First-principles data

ordered Al0.25Ga0.75N [No. 156], neutral vacancy on the Ga sublattice (site 2 of 3), 32-atom supercell | DFT-r2SCAN | mean outward NN displacement Δr around the defect 0.186 Å | maximum displacement of a host atom from its unrelaxed position 0.243 Å
rutile nickel fluoride, neutral vacancy on the F sublattice, 24-atom supercell | DFT-PBE | mean outward NN displacement Δr around the defect 0.015 Å | maximum displacement of a host atom from its unrelaxed position 0.095 Å
CdPb3SSe3 [No. 160], neutral Pb-on-Cd antisite defect, 32-atom supercell | DFT-r2SCAN | mean outward NN displacement Δr around the defect 0.125 Å | maximum displacement of a host atom from its unrelaxed position 0.128 Å
RuO2 [Pa-3], neutral Ru vacancy, 24-atom cell | DFT-PBEsol | mean outward NN displacement Δr around the defect 0.221 Å | maximum displacement of a host atom from its unrelaxed position 0.225 Å
CGeSi2 [No. 156], neutral vacancy on the Ge sublattice (site 1 of 3), 36-atom supercell | DFT-PBE | mean outward NN displacement Δr around the defect -0.399 Å | maximum displacement of a host atom from its unrelaxed position 0.472 Å
CNTi2 [No. 166], neutral vacancy on the Ti sublattice, biaxially strained by +1.5% in the (0001) plane ({111} in cubic notation), cell of 28 atoms | DFT (LDA) | mean outward NN displacement Δr around the defect 0.083 Å | maximum displacement of a host atom from its unrelaxed position 0.103 Å
AuCrS2 [No. 166], neutral vacancy on the Cr sublattice, 32-atom supercell | DFT-PBEsol | mean outward NN displacement Δr around the defect 0.048 Å | maximum displacement of a host atom from its unrelaxed position 0.240 Å
hexagonal close-packed ruthenium, neutral vacancy, 36-atom supercell | DFT-PBE | mean outward NN displacement Δr around the defect -0.002 Å | maximum displacement of a host atom from its unrelaxed position 0.025 Å